First-principles data

With r2SCAN on HSE06 geometries, we obtain for the complex formed by a Ti dopant on a Si site and a vacancy on the C sublattice (TiSi–VC) in 4H-SiC (P63mc, No. 186) (4H polytype, charge -1, spin 1/2, on the hexagonal site of C and the quasi-cubic site of Si, about Cs symmetry, nucleus: C with 4 Si at 1.86 to 1.89 Å, 3.61 Å from the atom with the most spin, mean of 2 alike) (remark: in a test radical the isotropic part was over 25% off the all-electron value) a carbon-13 contact hyperfine coupling of 7.21 MHz and a b(¹³C) (where A∥ = a + 2b) of 1.82 MHz.